Simulation summary

Task: estimate the PET-OMat-S (machine-learned potential) result for the point defect Se_Te⁰ in Cr2SeTe (P-3m1, no. 164) (32-atom cell, from the pure elements).
Answer: ΔE_f -0.48 eV

Q: What does PET-OMat-S (machine-learned potential) give for a neutral Re vacancy in ReAg2Cl6 (R-3) (36-atom cell, from the pure elements) (remark: not the ground state; doubtful: it includes the strain energy of another functional's geometry)?
A: The ΔE_f is 1.96 eV.

Q: What does SevenNet-l3i5 (machine-learned potential) give for a neutral Al-on-Ru antisite in RuCoAl2 (P4/mmm) (32-atom cell, from the pure elements)?
A: The ΔE_f is 0.69 eV.

Q: What does LDA give for the point defect v_In⁰ in CuAu-ordered GaInSb2 (32-atom cell, from the pure elements) (remark: doubtful: it includes the strain energy of another functional's geometry)?
A: The ΔE_f is 2.84 eV.

Q: What does PBE give for the point defect Te_Zn⁰ in ZnHgTe2 (R3m, no. 160) (28-atom cell, from the pure elements)?
A: The ΔE_f is 2.18 eV.

Task: estimate the PBE result for the point defect v_Cd⁰ (next to 4 S) in Cd4S3Se (Pmm2, no. 25) (32-atom cell, from the pure elements).
Answer: ΔE_f 3.95 eV

Task: estimate the MACE-MPA-0+D3(BJ) (machine-learned potential) result for the point defect Se_Te⁰ (site 1 of 3) in Sb4SeTe5 (P-1, no. 2) (30-atom cell, from the pure elements).
Answer: ΔE_f -0.14 eV

Task: estimate the PBE result for the point defect v_O⁰ (site 2 of 2) in Rh2O3(II)-type Al2O3 (40-atom cell, O-rich).
Answer: ΔE_f 6.46 eV

Task: estimate the SevenNet-0+D3(BJ) (machine-learned potential) result for the point defect v_Pd⁰ in PdK2C2 (P-3m1, no. 164) (30-atom cell, from the pure elements).
Answer: ΔE_f 1.26 eV

Q: What does PBEsol give for the point defect v_Ge⁰ in ZrHfGe2O8 (P422, no. 89) (24-atom cell, from the pure elements)?
A: The ΔE_f is 11.35 eV.

Q: What does PET-OMAD-S+D3(BJ) (machine-learned potential) give for the point defect v_W⁰ (next to 3 S and 3 Se) in W2S3Se (Pmn21, no. 31) (24-atom cell, from the pure elements)?
A: The ΔE_f is 5.43 eV.

Task: estimate the SevenNet-0 (machine-learned potential) result for the point defect v_Zr⁰ in ZrHfO4 (P-4m2, no. 115) (under -0.75% of biaxial strain in the (001) plane, 24-atom cell, from the pure elements).
Answer: ΔE_f 14.97 eV

Task: estimate the r²SCAN+D4 result for a neutral I vacancy in BiSeI (Pnma) (24-atom cell, from the pure elements) (remark: doubtful: it includes the strain energy of another functional's geometry).
Answer: ΔE_f 2.35 eV

Task: estimate the AM05 result for the point defect Ga_Al⁰ in AlGa3N4 (P-43m, no. 215) (32-atom cell, from the pure elements) (remark: doubtful: it includes the strain energy of another functional's geometry).
Answer: ΔE_f 1.66 eV

Q: What does PET-MAD-S 1.6 (machine-learned potential) give for the point defect C_i⁰ in Ir3La (C2/m, no. 12) (36-atom cell, Ir-rich)?
A: The ΔE_f is 1.21 eV.

Task: estimate the PBEsol result for the point defect Ti_Al⁰ in AlCuTi2 (Cmmm, no. 65) (32-atom cell, from the pure elements).
Answer: ΔE_f 1.06 eV

Task: estimate the r²SCAN+rVV10 result for a neutral Cd-on-Zn antisite in Mg2CdZnO4 (P4/mmm) (32-atom cell, from the pure elements).
Answer: ΔE_f 0.58 eV

Q: What does r2SCAN give for the point defect v_Ga⁰ in AlGaCu2O4 (P-3m1, no. 164) (32-atom cell, from the pure elements) (remark: doubtful: it includes the strain energy of another functional's geometry)?
A: The ΔE_f is 7.14 eV.

Task: estimate the PET-OMAD-S+D3(BJ) (machine-learned potential) result for the point defect v_Te⁰ (site 2 of 4) in Zn3STe2 (P3m1, no. 156) (36-atom cell, from the pure elements).
Answer: ΔE_f 2.88 eV

Q: What does r2SCAN give for a neutral Ta-on-Nb antisite (site 2 of 3) in HfTa2Nb3N6 (Pm) (24-atom cell, from the pure elements) (remark: doubtful: it includes the strain energy of another functional's geometry)?
A: The ΔE_f is 0.11 eV.

Task: estimate the PET-OMat-S (machine-learned potential) result for the point defect Al_In⁰ in AlInAsSb (R3m, no. 160) (28-atom cell, from the pure elements).
Answer: ΔE_f -0.24 eV

Q: What does PET-OMAD-S+D3(BJ) (machine-learned potential) give for the point defect Cu_i⁰ in Sn2GeSSe5 (P1, no. 1) (36-atom cell, from the pure elements)?
A: The ΔE_f is 0.07 eV.

Q: What does PET-OMat-S+D3(BJ) (machine-learned potential) give for a neutral Zn vacancy (site 2 of 5) in CdZn5S6 (P3m1) (36-atom cell, from the pure elements)?
A: The ΔE_f is 3.83 eV.

Task: estimate the PET-OMat-S (machine-learned potential) result for the point defect Ta_Nb⁰ in Nb2TaC3 (Immm, no. 71) (30-atom cell, from the pure elements).
Answer: ΔE_f -0.25 eV

Task: estimate the SevenNet-l3i5 (machine-learned potential) result for the point defect v_Te⁰ in Te-I (27-atom cell, from the pure elements).
Answer: ΔE_f 0.35 eV
As measured, Te (P3121) has a vacancy formation energy of 0.8 eV (single crystal, approximate, from quenched-in acceptor concentration attributed to vacancies, quenching).

Task: estimate the MACE-MPA-0 (machine-learned potential) result for the point defect v_K⁰ (12-fold site) in NbK3O8 (I-42m, no. 121) (24-atom cell, from the pure elements).
Answer: ΔE_f 3.49 eV

Task: estimate the PBE+D3 result for the point defect v_Sn⁰ in rutile SnO2 (P42/mnm, no. 136) (24-atom cell, Sn-rich) (remark: doubtful: it includes the strain energy of another functional's geometry).
Answer: ΔE_f 11.44 eV

Task: estimate the PET-OMAD-S (machine-learned potential) result for a neutral Si-on-Ti antisite (next to 3 Ge and 7 Si) in Ti2GeSi3 (C2) (36-atom cell, from the pure elements).
Answer: ΔE_f 3.85 eV

Task: estimate the PBE result for the point defect H_i⁰ in Ge2SiC3 (Cm, no. 8) (36-atom cell, from the pure elements).
Answer: ΔE_f 1.78 eV

Task: estimate the WC result for the point defect H_i⁰ in Si-I (32-atom cell, from the pure elements) (remark: doubtful: it includes the strain energy of another functional's geometry).
Answer: ΔE_f 1.43 eV

Task: estimate the PBEsol result for the point defect v_Zr⁰ in a sheet of ZrS2 (under -0.75% of biaxial strain in its plane, 36-atom cell, S-rich).
Answer: ΔE_f 4.78 eV

Q: What does r²SCAN+rVV10 give for a neutral F vacancy in LiF (Fm-3m) (32-atom cell, Li-rich) (remark: doubtful: it includes the strain energy of another functional's geometry)?
A: The ΔE_f is 1.17 eV.